Computed values

## amorphous In-Ga-Zn-O (In:Ga:Zn = 1:3:2), O atom (of a hydroxyl; neighbours Ga at 1.83 Å (which has 4 O), Zn at 1.92 Å (4 O); H at 0.981 Å; 0.98 Å from the defect) at interstitial H (charge +1; as a hydroxyl; nearest metals Ga at 2.4 Å, Zn at 2.6 Å, Ga at 2.7 Å, Ga at 2.9 Å and Zn at 3.0 Å)
LAK with a full core hole on r2SCAN geometries results
remark: such values missed their lab check; a learned potential made the glass
E_onset(with defect) − E_onset(without defect) for the same atom's O K-edge absorption: 2.20 eV
O K-edge XANES centroid shift (same atom, with defect minus without): 1.11 eV

## elemental iron (space group Im-3m), (110) cleavage through a layer of interstitial H, 4.55 H per nm² or 1 per 4 primitive cells of the plane, neutral cell, cut between atomic planes 1.97 Å apart
RPBE on rescaled PBEsol geometries results
remark: not checked against measurements
change in work of separation per H solute atom vs. the undoped crystal, without surface relaxation: -0.65 eV
critical cleavage stress σc for rigid separation, estimated at the PBEsol peak-stress opening: 29.9 GPa
relative shift of the maximum traction from the pure-crystal value, estimated at the opening of maximum traction in PBEsol: -1.0 %

## the gas-phase dissociative ionization e⁻ + InF3(OMe2) → InF2(OMe2) + F⁺ + 2 e⁻
CCSD(T)//ωB97X-D3(BJ) results
remark: not checked against measurements
0 K thermochemical limit for the reaction: 22.14 eV

## bare m-ZrO2(-111) surface, reaction Zr(tfac)3* + Htfac(g) → Zr(tfac)4* + H* (on O) (tfac = trifluoroacetylacetonate) at a top Zr atom (originally bonded to 6 O), 1.33 nm² cell
rev-vdW-DF2//r2SCAN+rVV10 results
remark: not checked against measurements; a state may be metastable; crowded by its periodic images
ligand-uptake reaction energy: -1.41 eV

## wurtzite ZnO:Sn with 2.08% cation-site substitution and 2.08% of cation sites vacant for charge compensation, stress-free, one quasi-random Zn46SnO48 cell
r2SCAN+rVV10 results
effective coordination number of Zn: 4.0
average bond length of Zn: 1.965 Å
effective coordination number of Sn: 4.9
average bond length of Sn: 2.028 Å
effective coordination number of O: 3.9
average bond length of O: 1.968 Å

## aqueous [In(C6H18N4)(H2O)2]³⁺ ion, distorted octahedral, singlet, ligand bound by 4 amine N; ligand, in any protonation state: triethylenetetramine
B3LYP-D4/C-PCM with no outer waters results
minimum bond length between In and the ligand's amino N: 2.247 Å
d_max(In–N_amine): 2.304 Å
In–O(water) bond distance: 2.287 Å

## gas-phase dissociation Cu(acac)(C2Me2)⁺ → Cu(acac)⁺ + MeC≡CMe, C2Me2: 2-butyne, acac: acetylacetonato
ωB97M-V//ωB97X-D3(BJ) results
remark: not checked against measurements; the double hybrid and the other functionals disagree
reaction energy for dissociation at 0 K: 2.06 eV

## a free-standing (001) film of 2 cation layers cut from antipolar orthorhombic (Pbca) ZrO2, indexed on a 10.1 × 5.3 × 5.1 Å cell, bare
HSE06 on r2SCAN+rVV10 geometries results
remark: not checked against measurements; the film left that phase as it relaxed, and what it became depends on the search; the k-mesh can miss a band edge
calculated electronic band gap (counting any surface states): 6.08 eV

## conversion of 5 gaseous Ti(C6H6)2 and 6 gaseous Si2Cl6 into solid Ti5Si3, 10 gaseous C6H6 and 9 gaseous SiCl4
rev-vdW-DF2 results
remark: this method missed its lab check, putting depositions too far uphill
E_elec(products) − E_elec(reactants): -6.16 eV
Gibbs free energy of reaction at 200 °C and 1 bar partial pressure of each gas: -10.97 eV
Gibbs free energy of reaction at 300 °C and 1 bar partial pressure of each gas: -11.94 eV
Gibbs free energy of reaction at 400 °C and 1 bar partial pressure of each gas: -12.89 eV

## β-Si3N4(0001) with 6.0 NH2 and 6.0 NH per nm², etch step (*N)2(*NH)Si(OH) + HF(g) + H2O(g) → (*N)2SiF(OH)···*NH2 + H2O(g) (HF adding across the Si-N back bond (to *NH), with H2O as the proton's relay), 1.50 nm² cell
rev-vdW-DF2//r2SCAN+rVV10 results
remark: not checked against measurements; a proton is already shared or passed in the adsorbed state
pre-reaction coadsorption energy of the two molecules (negative values indicate binding): -1.32 eV

## gaseous GaH3(NH3), name: amminetrihydridogallium
binary-encounter-Bethe (BEB) theory on G0W0 levels//ωB97X-D3(BJ) results
remark: not checked against measurements
peak position of the electron-impact ionization cross section: 72 eV

## amorphous Si2N2O, reaction Si-N + CH3OH → Si-OCH3 + H-N of one molecule with one Si-N bond, at one 1.75 Å bond picked as typical, with the attacked Si bonded to 1 O and 3 N, and the leaving N to 3 Si at angles of 87° and 134° to the bond
r2SCAN+rVV10 results
remark: this method missed its lab check on reaction energies; a learned potential made the glass; other bonds change too; the attacked bond doesn't fully break
ΔGr (T = 25 °C, pi = 1 bar for every gas): 2.47 eV
ΔGr (T = 400 °C, pi = 1 bar for every gas): 3.24 eV
ΔGr (T = 900 °C, pi = 1 bar for every gas): 4.22 eV

## MgZn7Se8 (space group F-43m), La on Zn's site, an ordered alloy, on the 4b site with 4 Se neighbours at a mean 2.47 Å, with the pure elements as reservoirs
r2SCAN with HSE06 band edges results
remark: not converged with the cell's size; not checked against measurements
formation energy (EF = Eg/2): -1.88 eV
favoured charge state with the Fermi energy at the middle of the band gap: 1 e

## isolated Nb(ads) at step B (triangular microfacet) of Ru(0001)
DFT-PBEsol results
remark: the same calculation in r2SCAN+rVV10 missed its lab check on metal adatoms
adatom adsorption energy at the lower step edge, referenced to the isolated atom (negative if bound): -8.168 eV

## indium gallium oxide (amorphous, 1 In per 1 Ga), Ga atom (bonded to 4 O; 3.88 Å from the defect) at an O vacancy with one H 3.7 Å away (charge -1; as H on metal; the missing O was bonded to 1 In and 2 Ga; the metals nearest to the vacant site are In at 1.5 Å, In at 2.0 Å, In at 2.4 Å, In at 3.3 Å and Ga at 3.3 Å)
DFT-r2SCAN results
remark: not checked against measurements; a learned potential made the glass; it may ionize in a larger cell; metals trap two of the electrons, and in HSE06 such forms are almost never as stable as charge +1; without the cell's charged background, about 0.2 eV higher per unit of positive charge; with the core hole its sign may differ
initial-state gallium 1s core-electron binding energy minus its mean value in the film without defects: -0.35 eV
initial-state Ga 1s core-level binding energy shift relative to the same atom in the defect-free structure: 0.04 eV

## amorphous In-Ga-Zn-O (In:Ga:Zn = 3:2:1), O atom (bonded to 1 In, 1 Ga and 1 Zn; 2.62 Å from the defect) at interstitial H (charge -1; as H on metal; nearest metals In at 1.8 Å, Ga at 2.5 Å, Zn at 2.7 Å, In at 3.0 Å and Ga at 3.1 Å)
DFT-r2SCAN results
remark: not checked against measurements; a learned potential made the glass; usually not the lowest form at this charge; without the cell's charged background, about 0.2 eV higher per unit of positive charge; with the core hole its sign may differ
initial-state oxygen 1s core-electron binding energy minus its mean value in the film without defects: -0.45 eV
initial-state O 1s core-level binding energy shift relative to the same atom in the defect-free structure: -0.08 eV

## elemental rhodium (space group Fm-3m), foreign Mn atom on the (111) crystal face, unreconstructed, with the B step (close-packed, with a triangular microfacet), on the vicinal (332) surface with terraces 12.3 Å wide, one Mn per 8.0 Å of step, with Mn in place of a step-edge Rh atom
DFT-PBEsol results
height h above the ideal (unrelaxed) step edge: -0.09 Å
lateral position relative to the bulk-terminated step edge (lower-terrace side positive): -0.08 Å
d_min(Mn-Rh): 2.57 Å

## adsorbed SiCH3 on Si–Ti-terminated C54-TiSi2(131) (lattice constants ordered a < b < c)
rev-vdW-DF2 results
nearest-neighbour distance from adsorbate Si to surface Si: 2.36 Å
d_min(Si–Ti), adsorbate Si to surface Ti: 2.83 Å
length of the C–H bond in the adsorbed state: 1.10 Å
length of the C–Si bond in the adsorbed state: 1.90 Å

## hydroxylated α-Al2O3(1-102) with terminal and bridging OH densities of 4.1 and 4.1 nm⁻², gain peak (mostly the O-H stretch of hydrogen-bonded OH bonded to three Al; the 3rd highest in wavenumber of 3 such) in the infrared difference spectrum (after less before, reacting groups only, field normal to the surface, 20 cm-1 line width) of the step O-H* + SiMe3(NMe2) → O-SiMe3* + HNMe2, 1.2 nm² cell
r2SCAN+rVV10 results
remark: not checked against measurements; the product may have lower forms
IR intensity gain per cell, expressed as a single line of equal peak height: 130 km/mol

## zirconium (space group P63/mmc), Ca in solid solution
PBEsol on r2SCAN geometries results
remark: the same calculation in r2SCAN missed its lab check on differences between solutes
equilibrium activation enthalpy of vacancy-assisted diffusion, with its most stable site as the zero of energy: 2.62 eV

## surface reaction NH3* + F* → NH2* + HF* on NiSi(010) (setting b < a < c) with a mixed Ni/Si surface termination
rev-vdW-DF2 results
remark: this method missed its lab check
energy barrier measured from the isolated adsorbed reactants: 1.66 eV

## Re segregant at the N-terminated Cu(111)/WC-type TaN(0001) coincidence interface, one solute atom per 0.66 nm², matched at 4:3 surface cells, rotated by 30°, TaN strained by -0.6% and -0.6%
RPBE results
remark: the same calculation in r2SCAN missed its lab check; an idealized interface, with no sites tried inside the TaN; the fracture surfaces are metastable
Rice-Wang change in cleavage work per impurity atom (negative when embrittling), impurity left on the TaN side of the cleaved interface: -0.01 eV

## gallium zinc oxide (amorphous, 1 Ga per 1 Zn), O atom (of those within 4 Å) whose 1s level changes most at an O vacancy holding one H (charge -1; with two electrons trapped on metals)
LAK ΔSCF on r2SCAN geometries results
remark: not checked against measurements; a learned potential made the glass; without the cell's charged background, about 0.2 eV higher per unit of positive charge; some sites may ionize in a larger cell; some sites aren't minima in HSE06; some sites include a lasting rearrangement of the glass
ΔEB(O 1s) relative to the O average in the defect-free film (mean of 27 sites): -0.38 eV
lowest O 1s core-level shift among 27 sites, relative to the mean O 1s binding energy of the defect-free film: -1.24 eV
highest of 27 site-resolved oxygen 1s binding-energy shifts, with the oxygen mean in the defect-free film taken as zero: 0.35 eV
O 1s core-level binding energy shift relative to the O average in the defect-free film, averaged over the 11 sites bonded to 2 Ga and 1 Zn: -0.29 eV
O 1s core-level binding energy shift relative to the O average in the defect-free film, averaged over the 3 sites bonded to 2 Ga and 2 Zn: -0.19 eV
avg. ΔBE(O 1s) (3 sites bonded to 3 Ga, vs. mean O BE of the defect-free film): -0.34 eV

## amorphous HfO2 bearing 6.7 fluorine atoms per square nanometer, surface Hf atom (bonded to 4 O and 2 F, and to O of the adsorbate; 3.3 Å below the adsorbate-free surface's top heavy atom) beside intact adsorbed hexafluoroacetylacetone (enol), coverage 0.84 per nm²
PBEsol ΔSCF on r2SCAN+rVV10 geometries results
remark: its lab check passed, but had no case like this; one small patch, and a learned potential made the glass; the surface is metastable, as it has a lower form; a bond of the surface opens; less sure for a transition metal in a compound
Hf 4f7/2 CLS relative to the substrate component: 0.85 eV

## otherwise H-passivated Si(001)-(2 × 1) surface, reaction SnH3* + H* → SnH2* + H2(g) (elimination from an adsorbed fragment; the group's H leaves with the other site's H) at the two atoms of one dimer (Si-SnH3 and Si-H), 2.36 nm² cell
rev-vdW-DF2//r2SCAN+rVV10 results
remark: not checked against measurements; the path's product lies well above the lowest
energy of reaction including desorption of the gaseous product: 1.96 eV

## H3PO4 attack on a SiF3-OSiH3 cluster representing SiO2 with Si–O bond rupture in aqueous medium, 2 further explicit waters, etchant at 1 mol/L, associative path
r2SCAN-D4/SMD//B3LYP-D4 results
remark: this method missed its lab check
free energy ΔG of the fourth reaction intermediate referenced to infinitely separated reactants (adduct, 25 °C): 32.7 kJ mol⁻¹
Gibbs energy change from the separated reactants to the fifth transition state (Si–O bond rupture) at 25 °C: 45.7 kJ mol⁻¹
Gibbs free energy change from the separated reactants to the product complex at 25 °C: 27.1 kJ mol⁻¹

## interstitial Cl near the interface of HfO2/SiO2 on Si(001) (model 2), 1.7 Å into the amorphous SiO2 from interface 4, the lower (001) face of Si against SiO2, bonded to 1 Si at charge +1, bonded to 1 Hf + 1 Si at charge -1, Fermi level at the VBM of Si, against Cl2 molecules
DFT-HSE06 results
remark: one site in one model; its depth differs with its charge; not checked against measurements
formation energy (q = -1): 0.19 eV

## gaseous AlOCl, name: chlorooxoaluminium
binary-encounter-Bethe (BEB) theory on G0W0 levels//ωB97X-D3(BJ) results
remark: this method missed its lab check
peak total electron-impact ionisation cross-section: 7.96 Å²

## gallium zinc oxide (amorphous, 1 Ga per 2 Zn), O atom (bonded to 1 Ga and 2 Zn at 1.84 to 1.92 Å), defect-free, quenched sample 6
LAK on r2SCAN geometries results
remark: such values missed their lab check; a learned potential made the glass
¹⁷O quadrupolar coupling constant C_Q: 3.52 MHz

## amorphous In-Ga-Zn-O (In:Ga:Zn = 1:4:1), Ga atom (bonded to 4 O at 1.82 to 1.86 Å) (the highest in coupling of 3 such), defect-free, quenched sample 5
LAK on r2SCAN geometries results
remark: such values missed their lab check; a learned potential made the glass
gallium-71 quadrupolar coupling C_Q: 14.7 MHz

## amorphous In-Ga-Zn-O (In:Ga:Zn = 2:1:3), Ga atom (with a share of the trapped electrons; neighbours O at 1.84, 1.92 and 1.95 Å; nearest metal In at 2.67 Å; 3.8 Å from the defect) at interstitial H (charge -1; as a hydroxyl; nearest metals In at 2.5 Å, In at 2.5 Å, Zn at 2.9 Å, In at 2.9 Å and Zn at 3.0 Å)
HSE06 on r2SCAN geometries results
remark: such values missed their lab check; a learned potential made the glass; metals trap two of the electrons, and in HSE06 such forms are almost never as stable as charge +1; includes a lasting rearrangement of the glass; the sign means little, as η is near 1
gallium-71 quadrupolar coupling C_Q: -15.3 MHz
asymmetry parameter η of the electric field gradient tensor: 0.96

## (Zn, W) co-doped layered hexagonal AlN with 12.5% Zn and 4.17% W on the cation sites, layers held flat, stress-free, one quasi-random Al40Zn6W2N48 cell
r2SCAN+rVV10 results
volume/cation: 20.16 Å^3
c/a: 1.280